Computed values

clean surface of InGaZnO₄ in the amorphous phase, N atom (bonded to 2 C and Zr, and to Ga of the surface) of intact adsorbed Zr(NMe2)4, adsorbate coverage of 0.86 per nm²; PBEsol ΔSCF on r2SCAN+rVV10 geometries (remark: its lab check passed, but had no case like this; one small patch, and a learned potential made the glass; partly dissociated, with a bond stretched by over 18%); N 1s core-electron binding energy (CEBE) from the adsorbate-free substrate's vacuum level on a scale anchored to one measured line 404.12 eV
adsorbed Al atom on AlF-precovered Rh(111), AlF precoverage 11.9 × 10¹⁴ cm⁻², simulation cell of 1.01 nm² in the surface plane; RPBE//rev-vdW-DF2 (remark: the same calculation in rev-vdW-DF2 missed its lab check on clean surfaces; the layer rearranges into a higher form than its reference, and a lower one may exist; the search may have missed a lower arrangement of the layer); formation energy relative to the Al bulk phase 1.84 eV; change in adsorption energy relative to the clean surface (positive = weaker binding) 2.60 eV
a 5-atom Ir cluster on bare IrO2(110), lowest form found, unreacted with the surface; PBEsol (remark: the same calculation in r2SCAN+rVV10 missed its lab check; the thin slab distorts); formation energy per metal atom (reference: bulk metal) 1.62 eV; E_bind per atom, free-atom reference (positive = stable) 6.75 eV; splitting energy into 3-atom + 2-atom adsorbed clusters 3.59 eV
rock salt ZnO, variable-cell relaxation to zero stress; HSE06 on r2SCAN+rVV10 geometries (remark: not checked against measurements); valence band offset relative to the wurtzite phase (anion-aligned) -0.05 eV; LUMO level relative to the wurtzite phase's LUMO, aligned at the anions 0.23 eV
polar orthorhombic (Pca21) ZrO2 with Al on 9.38% of the cation sites and V on 9.38% of the cation sites, stress-free, one quasi-random Zr26Al3V3O64 cell, single domain, axis 1 the long one and 3 along the polarization as counted from fluorite; r2SCAN (remark: not checked against measurements; the polar phase is strongly distorted; functionals disagree widely); 33 component of the piezoelectric stress tensor e -2.49 C m⁻²
TiN (100), bare, reaction Mo(NtBu)2(NMe2)2 → Mo(NtBu)2(NMe2)* + NMe2* (Mo(NtBu)2(NMe2)2 = bis(tert-butylimido)bis(dimethylamido)molybdenum) at a full inhibitor layer of bis(dimethylamino)dimethylsilane (bound by SiMe2(NMe2)2 → SiC4H12N* + C2H6N*; 1.1 per nm²), less one molecule per cell,, lateral cell area: 1.78 nm²; optB88-vdW//r2SCAN+rVV10 (remark: not checked against measurements); ΔE_rxn (separated reactants → adsorbed products) -3.23 eV
amorphous mixed oxide of indium, gallium and zinc in the atomic proportions 1:3:2, Zn atom (neighbours O at 1.97, 2.04, 2.08 and 2.16 Å; nearest metal Ga at 3.15 Å; 3.43 Å from the defect) at interstitial H (charge +1; as a hydroxyl; nearest metals Ga at 2.4 Å, In at 2.7 Å, In at 2.7 Å, Ga at 3.0 Å and Zn at 3.3 Å); HSE06 ΔSCF on r2SCAN geometries (remark: not checked against measurements; a learned potential made the glass; without the cell's charged background, about 0.2 eV higher per unit of positive charge); Zn 2p BE shift vs. mean Zn BE of the defect-free film 0.53 eV
isolated neutral B–Pb atom pair, lowest-energy spin-unrestricted solution found; scalar-relativistic r2SCAN; ⟨S**2⟩ at r = 0.2 Å 0.75; ⟨S**2⟩ at r = 0.25 Å 0.75; ⟨S**2⟩ at r = 0.3 Å 0.76; ⟨S**2⟩ at r = 0.35 Å 0.76; ⟨S**2⟩ at r = 0.4 Å 0.75; ⟨S**2⟩ at r = 0.45 Å 0.75
*SiHF₂ → *SiF₂ + *H over Mo(110); harmonic transition-state theory on RPBE//rev-vdW-DF2; log10(k_1/s⁻¹), forward step, T = 200 °C 12.6; log10(k_1/s⁻¹), forward step, T = 300 °C 12.8; log10(k_1/s⁻¹), forward step, T = 400 °C 12.8; common logarithm of the rate constant of the back reaction in s⁻¹ per site, at 300 °C and unit coverages 11.5
tetragonal titanium trialuminide (I4/mmm), (001) face, D022 structure, 17.1 Å slab, relaxed in the 1×1 cell, cut between atomic planes 2.14 Å apart, with Al outermost on one side and Ti and Al on the other, on the side cut with Al outermost, for the Al atom 2.10 Å below the outermost atom; r2SCAN (remark: r2SCAN probably overstates the clean faces' magnetism); outward relaxation relative to the bulk-terminated position -0.10 angstrom; lateral displacement relative to the bulk-terminated position 0.00 angstrom; Bader charge -0.22 e; closest Al-Ti contact 2.704 angstrom
reaction Ir(C2H4)2(acac)(g) + 3/2 N2H4(g) → Ir(s) + 2 C2H4(g) + 3 HCN(g) + 2 CO(g) + 5 H2(g), acac: acetylacetonate; rev-vdW-DF2 (remark: this method missed its lab check, putting depositions too far uphill); reaction energy from total electronic energies 6.48 eV; ΔG at 200 °C with each gas at 1 bar -1.55 eV; ΔG at 300 °C with each gas at 1 bar -2.91 eV; ΔG at 400 °C with each gas at 1 bar -4.27 eV
GaN (wurtzite), Ti content 12.5% of cation sites, compensating cation vacancies 4.17% of cation sites, stress-free, Ga₄₀Ti₆N₄₈ SQS supercell, one configuration; r2SCAN+rVV10; average QTAIM atomic charge of Ga 1.67 e; average QTAIM atomic charge of Ti 2.03 e; average QTAIM atomic charge of N -1.65 e
a shorted capacitor of tetragonal (P4mm) BaTiO3 (001) between Rh-ended RhAl(001) electrodes, 17 cation planes thick, ending in TiO2, CsCl-type RhAl strained to fit the film, abrupt single-domain model, at the interface that the polarization points toward; r2SCAN+rVV10 (remark: not checked against measurements; the electrode is strained by up to 5.7%); d_int (last cation plane of the film to first plane of the electrode) 2.00 angstrom; first-layer buckling of the electrode 0.00 angstrom; QTAIM charge per unit area on the closer half of the electrode 0.36 e/nm²; average Bader charge of the film's outermost O atoms -1.19 e; z(outermost O) − z(outermost cations) in the film (z pointing outward) -0.09 angstrom
tetragonal (P42/nmc) phase of Hf₀.₅Zr₀.₅O₂ doped with Y on 18.8% of cation sites, with 4.69% of the O sites vacant for charge compensation, stress-free, Hf₁₃Zr₁₃Y₆O₆₁ SQS supercell, one configuration; HSE06 on r2SCAN+rVV10 geometries (remark: not checked against measurements; the tetragonal cell is distorted, and is tetragonal only on average; nearer to cubic than to tetragonal); calculated E_gap (counting any defect levels) 5.6 eV
bare RuAl(110), intact adsorbed SiH3(NMe2), coverage 1.00 per nm²; r2SCAN on r2SCAN+rVV10 geometries (remark: at best metastable, as a reacted form is lower); work function Φ of the adsorbate/substrate system 3.87 eV
amorphous mixed oxide of indium, gallium and zinc in the atomic proportions 3:1:2, In atom (bonded to 5 O at 2.04 to 2.64 Å), pristine structure from quench run 5; HSE06 on r2SCAN geometries (remark: such values missed their lab check, which had only other elements; a learned potential made the glass; the sign means little, as η is near 1); ¹¹⁵In quadrupolar coupling constant C_Q -317 MHz